gaseous BH2(PH3)⁺, singlet, cation of: dihydrido(phosphine)boron by ωB97X-D3(BJ) → ZPE 1.301 eV, lowest normal-mode frequency (harmonic) 60 cm⁻¹, highest harmonic vibrational frequency 2823 cm⁻¹
electron-attachment-induced cleavage of vapor-phase NiHF into neutral NiH and the atomic fluorine anion by ωB97M-V//ωB97X-D3(BJ) (remark: not checked against measurements) → thermochemical reaction threshold ΔE(0 K) 0.94 eV
beta-trisilicon tetranitride (space group P63/m), iron interstitial, charge 0, spin 1, about S6 symmetry, nucleus: Si with 4 N at 1.73 to 1.74 Å, 5.76 Å from the atom with the most spin, mean of 6 alike by HSE06 hybrid DFT (remark: the isotropic part lacks core polarization) → isotropic part of the ²⁹Si hyperfine tensor 0.41 MHz, ²⁹Si dipolar hyperfine coupling T (A∥ = a_iso + 2T) -0.09 MHz
atomic N adsorbed on diamond(100)-(2×1), with one H on each dimer atom, at an adsorbate coverage of 0.99 per square nanometre by r2SCAN+rVV10 (remark: at best metastable, as a reacted form is lower in r2SCAN+rVV10) → deformation energy of the surface 0.00 eV, adsorbate-slab interaction energy, excluding deformation energies -0.09 eV, nonlocal correlation contribution to the adsorption energy (dispersion) -0.06 eV, ZPE change on adsorption 0.01 eV